First-principles data

Ta5Al3C(10-10) [P6_3/mcm]
functional: r2SCAN
workfunction: 4.56 eV